Simulation summary

Q: What does r2SCAN give for an O atom (bonded to 1 In and 2 Ga; 3.02 Å from the defect) at interstitial H (charge -1; as a hydroxyl; nearest metals Ga at 2.5 Å, Zn at 2.5 Å, Ga at 2.9 Å, Zn at 2.9 Å and Zn at 3.2 Å) in low-density a-InGaZnO4 model with ρ = 4.75 g·cm⁻³ (remark: such values missed their lab check; a learned potential made the glass; metals trap two of the electrons, and in HSE06 such forms are almost never as stable as charge +1; includes a lasting rearrangement of the glass)?
A: The quadrupole coupling C_Q of ¹⁷O is 5.32 MHz and the field-gradient asymmetry η is 0.61.